compound & space group & functional & nearest-neighbour spacing d(Zn–Zn) [Å] & shortest Ca–Zn bond length [Å] & shortest Ba–Zn bond length [Å] \\
\hline
Ba$_{3}$CaZn$_{3}$ & Cmcm, #63 & DFT-r2SCAN & 3.06 & 3.19 & 3.34 \\